Calculated properties

cubic VN (100)/hexagonal InGaO3 (11-20) | r2SCAN+rVV10 | shortest distance across the interface: 1.80 Å | interface dipole barrier: -0.27 eV
IrV on a-HfSiO4 | r2SCAN meta-GGA (remark: a learned potential made the glass) | work function of the separated electrode: 4.153 eV | unrelaxed W_sep: 1.939 J/m2
tetragonal Hf2Si (101)/cubic La2Hf2O7 (110) | r2SCAN+rVV10 | shortest distance across the interface: 1.94 Å | interface dipole barrier: 1.11 eV
MoSi-terminated Mo5Si3 (110)–Nb (110) interface | r2SCAN+rVV10 | interfacial distance: 1.98 Å
crystalline WAlN2 on a-ZrO2, interfacial oxygen 2 nm⁻² | r2SCAN meta-GGA (remark: a learned potential made the glass; this method failed its lab check) | gate electrode EWF: 3.698 eV
a-Al0.6La0.4O1.5/4H-SiC stack | r2SCAN with hybrid band edges (remark: a learned potential made the glass) | hole injection barrier: 2.179 eV
ScSi/Si (110) interface, with H segregated at the interface | r2SCAN meta-GGA | γ_int: 0.91 J/m2
Pbam Bi2Al4O9(010) on F-43m BN(110) | r2SCAN+rVV10 with HSE06 band edges | valence-band edge of the film above that of the substrate: -0.42 eV | conduction-band edge of the film above that of the substrate: -2.35 eV
rhombohedral MoS2 (0001)/rhombohedral CaCN2 (11-20) | r2SCAN+rVV10 | interfacial work of separation: 0.38 J/m2 | shortest distance across the interface: 2.93 Å | interface dipole barrier: 0.32 eV
P63/mmc GaS(0001) on F-43m InSb(111)A | r2SCAN+rVV10 with HSE06 band edges | valence-band edge of the film above that of the substrate: -1.89 eV | conduction-band edge of the film above that of the substrate: 0.30 eV
rhombohedral TiNb3O6 (10-11)/cubic GaP (110) | r2SCAN+rVV10 | interfacial work of separation: 0.92 J/m2 | shortest distance across the interface: 1.97 Å | interface dipole barrier: -0.98 eV
hexagonal Nb4AlC3 (0001)/orthorhombic PtO2 (110) | r2SCAN+rVV10 | shortest distance across the interface: 2.06 Å | interface dipole barrier: -2.87 eV
P6/mmm LaCu2(10-10) on R3m InGaZnO4(11-20) | r2SCAN+rVV10 with HSE06 band edges (remark: this method failed a lab check: a barrier's change between two metals on one substrate) | n-type SBH: 0.11 eV | p-type SBH: 2.88 eV
tetragonal NbRu (101)/cubic SnF3 (110) | r2SCAN+rVV10 | shortest distance across the interface: 1.90 Å | interface dipole barrier: -1.12 eV
cubic MgSe (100)/tetragonal BiOF (001) | r2SCAN+rVV10 with HSE06 band edges | valence-band edge of the film above that of the substrate: 2.96 eV
loellingite FeAs2 (101)/tetragonal BaHfN2 (001) | r2SCAN+rVV10 | interfacial work of separation: 1.11 J/m2 | shortest distance across the interface: 2.09 Å | interface dipole barrier: 4.55 eV